beta-YF<sub>3</sub>, Ge substitutional on Y (GeY) / DD-RSH-CAM (remark: this method missed its lab check on levels) / FWHM at 300 K of the luminescence from hole capture by a centre of charge -2: 0.84 eV
bare Cu(100), surface Cu atom (bonded to 8 Cu; level with the surface's top heavy atom; one of 16 alike) / RPBE ΔSCF on r2SCAN+rVV10 geometries / Cu 2p3/2 core-level binding energy relative to E<sub>F</sub> (calibrated against one experimental peak): 932.44 eV / Cu 2p3/2 chemical shift referenced to the substrate's own Cu 2p3/2 line: -0.37 eV
fluorinated β-Ga<sub>2</sub>O<sub>3</sub> (010) surface with an F coverage of 11.6 nm⁻², ligand transfer F* + Al(C2H5)3 → C2H5* + AlF(C2H5)2, which hands C2H5 to a top Ga atom (originally bonded to 3 F and 2 O), 1.37 nm² surface cell / r2SCAN+rVV10 (remark: the saddle may be that of another motion; the surface is metastable, as it has a lower form) / zero-point correction to the apparent activation barrier, measured from the separated reactants: 0.02 eV
Al atom occupying an Ti site in amorphous Ti<sub>47</sub>N<sub>33</sub>O<sub>20</sub>, unweighted average over sites / DFT-r2SCAN (remark: a learned potential made the glass) / Bader charge of Al: 2.49 e / atoms-in-molecules (AIM) volume of Al: 3.7 Å3 / local magnetic moment of Al: 0.0 μB / distance between Al and the closest atom: 1.89 Å
amorphous SiO2 with 4.1 OH per nm², C atom (in C4H10OSi; bonded to 3 H and C) of the adsorbed product of the step O-H* + O-Si(nPr)(OMe)2* → (O)2Si(nPr)(OMe)* + MeOH (earlier: Si(nPr)(OMe)3 binds at O-H and loses OMe as MeOH), coverage 0.69 per nm² / r2SCAN ΔSCF on r2SCAN+rVV10 geometries (remark: its lab check passed, but had no case like this; one small patch, and a learned potential made the glass; the surface is metastable, as it has a lower form; the product may have lower forms) / C 1s core ionization energy (relative to the vacuum level of the surface with no adsorbate, calibrated using one experimental peak): 290.65 eV
H-capped silicon (100)-(2×1) surface, one H on each atom of the dimers, reaction Si-H* + PH2(tBu) → Si-PH(tBu)* + H2 (PH2(tBu) = (tert-butyl)phosphine), supercell area 1.18 nm², p<sub>gas</sub> = 10 Pa / transition-state theory on optB88-vdW//r2SCAN+rVV10 (remark: r2SCAN+rVV10 missed its lab check on sticking probabilities; with estimated vibrations) / base-10 logarithm of the per-site net rate in s⁻¹ at 150 °C, assuming no competing reactions: -17.5 / base-10 logarithm of the per-site net rate in s⁻¹ at 250 °C, assuming no competing reactions: -14.2 / base-10 logarithm of the per-site net rate in s⁻¹ at 350 °C, assuming no competing reactions: -11.9 / base-10 logarithm of the per-site net rate in s⁻¹ at 450 °C, assuming no competing reactions: -10.2
free pair of neutral hydrogen and bismuth atoms, μ < 0 if Bi is δ−, lowest-energy electronic solution found / scalar-relativistic r2SCAN / electric dipole moment μ(r = 0.3 Å): -0.29 D / electric dipole moment μ(r = 0.35 Å): -0.30 D / electric dipole moment μ(r = 0.4 Å): -0.29 D / electric dipole moment μ(r = 0.45 Å): -0.30 D / electric dipole moment μ(r = 0.5 Å): -0.35 D / electric dipole moment μ(r = 0.6 Å): -0.58 D
dissociation of adsorbed cyclo[CH(SiCl)CHCHCHCH] into adsorbed Cp and SiCl on the Si-terminated (10-11) surface of hexagonal MoSi<sub>2</sub> / rev-vdW-DF2 (remark: not checked against measurements) / ΔE<sub>r</sub> (each adsorbed species calculated separately): 0.35 eV
cyclo[CH<sub>2</sub>CH<sub>2</sub>CH<sub>2</sub>CH<sub>2</sub>CH<sub>2</sub>CH]* on N/Ti-terminated TiN(100) / rev-vdW-DF2 / net Bader charge of the adsorbate: -0.53 e / work function change upon adsorption at one adsorbate per 1.07 nm²: 0.29 eV / upper end of the adsorbate's harmonic vibrational spectrum: 2959 1/cm
rutile TiO<sub>2</sub>, Nb substitutional on Ti (NbTi) / DFT-HSE06 (remark: less sure for a partly filled d or f shell; the host's gap is unsure; this method missed its lab check) / transition level ε(+/0) measured from the VBM: 3.15 eV / transition level ε(+/0) measured down from the CBM: 0.26 eV; vs observed: TiO2 (phase not stated): defect level below the conduction band = 0.05 eV (for Nb, donor, approximate ionization energy), defect level below the conduction band = 0.2 eV (for Nb, donor, impurity ionisation energy)
amorphous In-Ga-Zn oxide (In:Ga:Zn = 2:2:1), O atom (bonded to 1 In, 2 Ga and 1 Zn; to 1 In and 2 Ga without the defect; 2.98 Å from the defect) at interstitial H (charge -1; as H on metal; nearest metals Zn at 1.8 Å, In at 1.8 Å, Ga at 2.5 Å, Ga at 3.1 Å and In at 3.2 Å) / HSE06 on r2SCAN geometries (remark: such values missed their lab check; a learned potential made the glass; usually not the lowest form at this charge; the sign means little, as η is near 1) / electric quadrupole coupling constant C_Q of the O-17 nucleus: 3.10 MHz
Mo2C (space group Pbcn), neutral Mo vacancy, rich limits set by the pure elements or spontaneous vacancies, ignoring other compounds / RPBE on r2SCAN geometries (remark: not checked against measurements) / defect formation energy (Mo-rich): 2.46 eV / defect formation energy (C-rich): 2.19 eV
free pair of neutral potassium and indium atoms, lowest electronic state found, relative to the separated-atom limit / scalar-relativistic LDA (remark: not checked against measurements) / E<sub>int</sub> at R = 2 Å: 3.653 eV / E<sub>int</sub> at R = 2.2 Å: 1.638 eV / E<sub>int</sub> at R = 2.4 Å: 0.587 eV / E<sub>int</sub> at R = 2.6 Å: 0.020 eV / E<sub>int</sub> at R = 2.8 Å: -0.424 eV / E<sub>int</sub> at R = 3 Å: -0.655 eV
free pair of neutral molybdenum and thallium atoms, lowest electronic state identified / scalar-relativistic r2SCAN / energy of the highest occupied orbital at an internuclear distance of 1.5 Å: -4.46 eV / energy of the highest occupied orbital at an internuclear distance of 1.6 Å: -4.27 eV / energy of the highest occupied orbital at an internuclear distance of 1.8 Å: -4.00 eV / energy of the highest occupied orbital at an internuclear distance of 2 Å: -3.95 eV / energy of the highest occupied orbital at an internuclear distance of 2.2 Å: -3.66 eV / energy of the highest occupied orbital at an internuclear distance of 2.4 Å: -3.43 eV
AlEt3 adsorbed on fluorinated monoclinic HfO2(-111), with 18.3 F per nm², adsorbed without dissociation, 0.76/nm² / ωB97M-V//r2SCAN+rVV10 (remark: not checked against measurements; partly dissociated, with a bond stretched by over 18%; counts from the monomer, though the vapour can be largely dimers; the surface is metastable, as it has a lower form; a bond of the surface opens) / E<sub>ads</sub> (negative for stable adsorption): -1.38 eV
oxygen vacancy with incorporated fluorine near the interface between amorphous Al<sub>2</sub>O<sub>3</sub> and the amorphous SiO<sub>2</sub> beneath it, in the amorphous Al<sub>2</sub>O<sub>3</sub>, 0.6 Å away from interface 1 / TASK (remark: one site in one model; a metastable level in HSE06; includes a wider rearrangement of the stack; an unsure charge correction; the same calculation in HSE06 missed its lab check) / E(+1/0) − E<sub>V</sub>, with E<sub>V</sub> of amorphous Al<sub>2</sub>O<sub>3</sub>: 4.89 eV